DFT results

Within hybrid DFT (HSE06), Au on Zr's site in monoclinic ZrO2 (P21/c) (charge -2, spin 1/2, about C1 symmetry, nucleus: Zr with 7 O at 2.00 to 2.28 Å, 3.67 Å from the atom with the most spin) (remark: not checked against measurements; the sign means little, as η is near 1) is found to have a quadrupole coupling eQVzz/h of ⁹¹Zr of -23.8 MHz and a field-gradient asymmetry η of 0.94.